Computed values

At the DFT (r2SCAN) level, intermetallic Hf2Ni in C2/m shows an enthalpy of formation of -0.30 eV/atom. At the DFT (r2SCAN) level, Y3Zn2Al4 in C2/m shows an incompressibility of 77 GPa. According to r2SCAN + SOC, Fr2GdAgCl6 in Fm-3m has a magnetic polarization J (spin only) of 0.26 T. According to DFT (r2SCAN), intermetallic NiHg in Pm-3m has a CIE 1976 lightness of 67, a CIELAB a* of 16, a yellowness (b*) of -16 and a CIELAB chroma of 22.